DFT results

compound, space group, functional, density [g/cm³], mean distance to the nearest neighbour [Å], lattice constant a [Å], mean distance from the Cd site to its 4 nearest neighbours [Å], measured
Cd3Sb2, Pn-3m, r2SCAN meta-GGA, 6.236, 2.928, 6.763, 2.928, Cd3Sb2 (monoclinic): density 7.07 g/cm³